crystal; case; theory; m(NH) within the atomic spheres at t = 59.51 fs [Bohr magnetons]; m(NH) within the atomic spheres at t = 74.95 fs [Bohr magnetons]; m(NH) within the atomic spheres at t = 91.82 fs [Bohr magnetons]
OH/NH-terminated β-Si3N4(0001) (6.0 and 6.0 nm⁻², respectively); recoil ejection of NH from the surface, 1.50 nm² cell, 0 K, one simulation of a 11.47 eV kick along the outward normal to the whole NH unit, which is anchored by 2 N-Si bonds and whose N sits 1.35 Å below the top atom; r²SCAN molecular dynamics; 1.23; 1.26; 1.26